Simulation summary

* monoclinic HfO2, P-for-Hf substitution, net spin 1 μB at charge 0 and 0 μB at charge -1: HISS (remark: one charge is never the lowest (negative U); such barriers missed their lab check, and real ones can be far lower) classical e⁻ capture barrier (CCD curve crossing, q_initial = 0) 0.51 eV, Marcus barrier for conduction-band electron capture by the 0 charge state 0.57 eV